Computed values

the Si–Ni pair (neutral atoms, isolated) (lowest electronic state found, relative to the separated-atom limit) was studied in scalar-relativistic LDA (remark: not checked against measurements), where its potential energy of interaction with the atoms 0.5 Å apart equals 761.4 eV, its potential energy of interaction with the atoms 0.6 Å apart equals 438.1 eV, its potential energy of interaction with the atoms 0.7 Å apart equals 258.1 eV, its potential energy of interaction with the atoms 0.8 Å apart equals 147.0 eV, its potential energy of interaction with the atoms 0.9 Å apart equals 83.80 eV and its potential energy of interaction with the atoms 1 Å apart equals 48.65 eV.

Within HSE06-D3(BJ)//r2SCAN+rVV10, the reaction AsH3(g) → AsH2* + H* (dissociative adsorption) at two atoms of one trimer (bare As and bare As) on clean GaAs(111)B-2×2 (1.66 nm² cell) (remark: not checked against measurements) is found to have an adsorption energy before reaction (negative if bound) of -0.42 eV and a product energy referenced to the separated reactants of -0.44 eV.

Within r2SCAN+rVV10, one H2 molecule in Ta2O5 (amorphous) (site of lowest insertion energy in one supercell, nearest atom of the unperturbed glass 2.5 Å from its center, tightest contact H–O 2.18 Å, thermal motion neglected) (remark: a learned potential made the glass) is found to have a net Bader charge on the molecule of 0.00 e, a molecular bond length d of 0.749 Å, a maximum host-atom displacement of 0.16 Å and a glass deformation energy E_def of 0.03 eV.

Within r2SCAN+rVV10 on rescaled rev-vdW-DF2 geometries, F occupying a single Si vacancy 0.6 Å below the δ-Ni2Si(100) surface with Ni termination (indexed with b < a < c, F off-site after relaxation) (remark: the same calculation in rev-vdW-DF2 missed its lab check on pure metals; the clean slab may be magnetic) is found to have a substitutional formation energy E_f (μ_F from gaseous HF minus 1/2 H2, μ_Si from bulk solid Si) of 1.83 eV.

The reaction O-[C6H11]* + Ru(EtCp)2 → O-Ru(EtCp)* + [C6H11]EtCp (Ru(EtCp)2 = bis(ethylcyclopentadienyl)ruthenium) at a full inhibitor layer of 3-hexyne (bound by hexyne + H* → C6H11*; 3.0 per nm²), less one molecule per cell, on hydroxylated monoclinic ZrO2(-111) with 4.5 bridging OH nm⁻² (1.33 nm² slab cell, gas phase at 10 Pa) was studied in transition-state theory on HSE06-D3(BJ)//r2SCAN+rVV10 (remark: not checked against measurements; from a constrained structure, not a true saddle; other bonds change too; the reference layer relaxed to a lower form; the separated products may be too high; with estimated vibrations), where its log₁₀ of the net reaction rate per surface site (s⁻¹) at 150 °C, side reactions ignored equals -37.2, its log₁₀ of the net reaction rate per surface site (s⁻¹) at 250 °C, side reactions ignored equals -30.5 and its log₁₀ of the net reaction rate per surface site (s⁻¹) at 350 °C, side reactions ignored equals -25.9.

the reaction Al(C2H5)2(acac)* → Al(C2H5)2* + acac* on Al/Ni-terminated NiAl(110) (acac: acetylacetonate) was studied in RPBE//rev-vdW-DF2 (remark: DFT didn't follow the whole path; the reactant is unbound in this method, so this means little), where its ETS − EIS, with the adsorbed reactant as initial state equals 1.00 eV.

Within transition-state theory on r2SCAN+rVV10 (no better than guessing on published processes), the initial uptake of bis(ethylbenzene)molybdenum with no inhibitor on bare TiN(100) against amorphous Al2O3 terminated by 7.2 OH per nm² (at 10 Pa precursor) (remark: this method missed its lab check on sticking probabilities; first steps on ideal surfaces, not a film's selectivity; one patch of a glass that a learned potential made; the limits are for a further step that takes 1 s or no time; the slab has a lower form; this approach missed its lab check on selectivity; uptake on Al2O3 may be too low; uptake on TiN(100) may be too high) is found to have a log₁₀ of uptake rate on TiN(100) over Al2O3 (lower limit, 150 °C) of 5.8, a log₁₀ of uptake rate on TiN(100) over Al2O3 (lower limit, 250 °C) of 4.5, a log₁₀ of uptake rate on TiN(100) over Al2O3 (lower limit, 350 °C) of 3.9, an upper limit of the base-10 logarithm of the uptake rate on TiN(100) relative to Al2O3 at 150 °C of 9.9, an upper limit of the base-10 logarithm of the uptake rate on TiN(100) relative to Al2O3 at 250 °C of 7.3 and an upper limit of the base-10 logarithm of the uptake rate on TiN(100) relative to Al2O3 at 350 °C of 8.5.

the reaction C6H6* → cyclo[CCHCHCHCHCH]* + H* on Si-terminated C54-TiSi2(111) precovered with 18.4 Si per nm² (in-plane cell area 1.36 nm²) was studied in harmonic transition-state theory on RPBE//rev-vdW-DF2 (remark: the surface itself rearranges; the layer rearranges into a lower form than its reference; the layer is metastable; only an estimate, as no saddle converged), where its log₁₀ of the surface reaction probability per collision from the gas phase at 300 °C equals -8.2.

Within rev-vdW-DF2, SiCl3OC(CH3)(CHC(CH3)(O)) on an IrSi(011) surface with an outermost Si layer (Miller indices for b < a < c) (remark: this method missed its lab check; a lower, chelated state may have been missed) is found to have an adsorbate binding energy (negative = attractive) of -2.17 eV and a formation energy referenced to gas-phase CH4, H2O, SiH4, HCl and H2 of 0.34 eV.

the gas-phase reaction cyclo[CH2CH2CH2CHCH] → CpH + H2 was studied in transition-state theory on CCSD(T)//PBE0-D3(BJ) with Lindemann falloff (remark: the same calculation in ωB97M-V missed its lab check on main-group rates), where its log10 k(T, p) in s⁻¹ for T = 300 °C, p = 100 Pa, bath gas N2 equals -9.8.

trisilylamine adsorbed on bare α-quartz SiO2(0001), closed by siloxane bridges (molecularly adsorbed at 0.70 per nm²) was studied in rev-vdW-DF2//r2SCAN+rVV10 (remark: not checked against measurements), where its electronic adsorption energy ΔE_ads, exothermic negative equals -0.41 eV.

An O atom (bonded to 3 Hf at 2.04 to 2.14 Å; 6.1 Å into the amorphous HfO2 from the interface) in a stack of HfO2 on the Ga-terminated (001) face of GaAs was studied in PBEsol ΔSCF on HSE06 geometries (remark: atoms' shifts narrowly missed their lab check; one small model of the interface), where its O 1s BE shift (reference: mean peak position inside the amorphous HfO2 film) equals 0.28 eV, its initial-state component of the oxygen 1s chemical shift from the mean peak position inside the amorphous HfO2 equals 0.27 eV and its core-hole screening contribution to the O 1s shift with respect to the average line in the interior of the amorphous HfO2 equals 0.01 eV.

Within r2SCAN on r2SCAN+rVV10 geometries, a (0001)-cut slab of B4 (wurtzite, P63mc) AlN with 6 cationic layers and vacuum on both sides ((2×2) cell, NH2⁻(ads) on the (+) face, H⁺(ads) on the (−) face, 4 of each per 33 Å²) (remark: not checked against measurements; unsure, as the film's gap is nearly or fully closed in r2SCAN+rVV10; includes the effect of the field from its faces' net charge) is found to have a slab energy in excess of the bulk crystal and free NH3 at 0 K, divided by the total area of both surfaces of 0.952 J m-2, a total energy minus the energies of bulk wurtzite (B4, P63mc) and isolated NH3 at 0 K of 165.0 meV per cation and a total-energy change per pair of compensating surface charges, relative to the bare film, with NH3 consumed (negative if favored) of -2.994 eV.

Within r2SCAN+rVV10, CF3COOH on a (2×2)-O overlayer at fcc hollows on Ir(111), θ_O = 1/4 ML (molecularly adsorbed at 0.98 per nm²) (remark: at best metastable, as a reacted form is lower in r2SCAN+rVV10; a bond of the surface opens) is found to have a closest bonding distance of adsorbate O to surface Ir of 2.02 Å, a closest bonding distance of adsorbate C to surface O of 1.32 Å, a largest-magnitude change in C-O bond length on adsorption (signed) of 0.300 Å, a largest-magnitude change in C-F bond length on adsorption (signed) of -0.010 Å and a largest change in C–C bond distance upon adsorption of 0.005 Å.

The recoil ejection of Cl from the surface of Cl/Cu(100) at a coverage of 3.9 atoms/nm² (outward normal impulse on an outermost chlorine atom bound to the surface via 4 copper neighbors, recoil energy 3.758 eV, one trajectory in a 1.01 nm² simulation cell at 0 K) was studied in r2SCAN molecular dynamics (remark: the fragment may still share charge with the slab where its flight was stopped), where its potential energy change at 13.26 fs equals 0.57 eV, its potential energy change at 24.61 fs equals 1.26 eV, its potential energy change at 40.57 fs equals 2.01 eV, its potential energy change at 60.02 fs equals 2.54 eV and its potential energy change at 79.22 fs equals 2.81 eV.

Within LAK on r2SCAN geometries, an O atom (bonded to 3 In and 1 Ga at 1.96 to 2.28 Å) in a-InGaZnO4 (defect-free quenched configuration #4) (remark: such values missed their lab check; a learned potential made the glass; the sign means little, as η is near 1) is found to have a ¹⁷O NMR quadrupolar coupling parameter C_Q of -1.60 MHz.